Simulation summary

According to PBE, MnTi2VO8 (Cm) has a theoretical lowest direct bandgap of 0.64 eV.